| formula | system | functional | remark | mean Al–host bond length at a layer-9 site [angstrom] |
|---|---|---|---|---|
| clean Si(001)-(2×1) with its surface layer replaced by Ge | neutral Al atom on Si's site, 2.36 nm² supercell | r²SCAN+rVV10 | - | 2.42 |
| bare Si(001)-(2×1) surface, biaxial strain +1.5% | neutral Al atom on Si's site, 2.44 nm² supercell | r²SCAN+rVV10 | a bare dimer is flat rather than buckled in some state; on this stretched face a flat dimer may be lower | 2.43 |